First-principles data

crystal	space group	case	functional	result
Na5Li4Ta3S12	P2/c	-	r2SCAN	formation energy -1.36 eV/atom
ZnCN2	Cmc21	temperature: 300	Boltzmann equation in PET-MAD (on a structure that the potential relaxed and DFT didn't)	phonon mean free path at which the normalized cumulative κ_L reaches 0.5 (BTE with an MLFF, T = 300 K) 27.1 nm